Calculated properties

formula, symmetry, theory, enthalpy of formation [eV per atom]
In3BSb4, "P-43m, #215", PET-OMAD-S (machine-learned potential), 0.15